formula & symmetry & system & method & result \\
\hline
LiBaP & #187 & - & r2SCAN & electronic permittivity 7.70 \\
TlAgHgTeSe & #62 & temperature: 600 & PET-OMat, anharmonic (SCPH), on a structure that the potential relaxed and DFT didn't & lowest static frequency in the superlattice at 600 K by SCPH in a learned potential 11 cm⁻¹; static frequency of the softest mode that doubles the cell at 600 K by SCPH in a learned potential 11 cm⁻¹; static frequency of the lowest optical mode at Γ at 600 K by SCPH in a learned potential 13 cm⁻¹; static frequency of the lowest optical mode at Γ, if it's polar, at 600 K by SCPH in a learned potential 13 cm⁻¹; anharmonicity σ, with zero-point motion, at 600 K by SCPH in a learned potential 0.62; volume at 600 K by SCPH in a learned potential 30.80 Å³ per atom \\
InSn3Ge4 & P-43m & - & r2SCAN & magnetic moment 0.00 μB per atom \\
SrCuSb & #194 & - & r2SCAN & formation energy -0.83 eV per atom \\